First-principles data

DFT-PBEsol predicts that Ag<sub>3</sub>Br<sub>2</sub>I [P-6m2, no. 187] (remark: doubtful: the gap is so narrow that the bands may be inverted) has a hole mass (harmonic mean over directions) of 0.632 m_e.

DFT-PBE gives Sr2HfRuO6 [C2/m] a shortest distance from Sr to its first shell of neighbours of 2.580 Å and a longest distance from Sr to its first shell of neighbours of 3.157 Å.

SevenNet-l3i5 (machine-learned potential) predicts that La<sub>2</sub>PbSnO<sub>6</sub> [P4/mmm, no. 123] (remark: without LO-TO splitting) has a highest zone-center phonon frequency of 646 cm-1.

PET-OMat-S (machine-learned potential) predicts that Ni4SiGe [P-6m2] has a volume of 11.4 Å³/atom.

DFT-PBEsol predicts that wurtzite SiGe [P63mc] (remark: doubtful: it includes the strain energy of another functional's geometry) has a formation energy of 0.03 eV/atom.

vdW-DF-cx predicts that Co<sub>3</sub>NiGe<sub>2</sub> [Pm, no. 6] (+1.5% shear, axes [100] and [010]) has a density of states within about 0.4 eV of the Fermi level of 0.996 states/eV per atom, a spin polarisation near the Fermi level of -16.95 % and a largest spin moment on one atom of 0.504 μB.

PET-OMat-S (machine-learned potential) predicts that ScZnInO<sub>4</sub> [R3m, no. 160] (+1.5% biaxial strain parallel to (0001)) has a volume of 13.3 Å³/atom.

DFT-PBEsol predicts that LaNbSe<sub>4</sub> [P-4m2, no. 115] (1.5 GPa) has a density of states within about 0.2 eV of the Fermi level of 0.313 states/eV per atom.